Computed values

According to r2SCAN meta-GGA, CdZn4S5 (#156) has a highest longitudinal piezoelectric constant e of 0.20 C/m², an effective d33 along the optimum direction of 3.5 pC/N, a largest shear piezoelectric modulus d of 6.6 pC/N, a hydrostatic d coefficient magnitude of 0.7 pC/N, a largest longitudinal open-circuit electric field per unit uniaxial stress of 44.9 mV m/N and a highest electromechanical coupling constant K² (thickness mode) of 0.5 %.
At the r2SCAN meta-GGA level, Ca5(BO3)3F (#8) shows a highest longitudinal piezoelectric constant e of 0.69 C/m², an effective d33 along the optimum direction of 6.2 pC/N, a largest shear piezoelectric modulus d of 10.9 pC/N, a hydrostatic d coefficient magnitude of 3.3 pC/N, a largest longitudinal open-circuit electric field per unit uniaxial stress of 62.5 mV m/N and a highest electromechanical coupling constant K² (thickness mode) of 3.2 %.